Computed values

compound & symmetry & system & theory & remark & ionization energy [eV] \\
\hline
alpha-CaSiO₃(0 1 0) surface & No. 15 & Ca₄Si₂O₁₀-terminated, with 2 Si beneath, from the bulk band edges & r²SCAN & - & 6.8 \\
C₈H₈DyNO₉(1 1 0) surface & No. 2 & O-terminated, with 3 H beneath, from the bulk band edges & r2SCAN+rVV10 & 4f levels left out & 6.4 \\